First-principles data

An O atom (bonded to 2 In and 1 Ga; 2.98 Å from the defect) at interstitial H (charge +1; as a hydroxyl; nearest metals In at 2.6 Å, In at 2.7 Å, Ga at 3.0 Å, Ga at 3.1 Å and Zn at 3.1 Å) in amorphous InGaZnO₄ with a low mass density of 5.24 g cm⁻³ was studied in HSE06 on r2SCAN geometries (remark: such values missed their lab check; a learned potential made the glass), where its quadrupole coupling C_Q of ¹⁷O equals 5.11 MHz.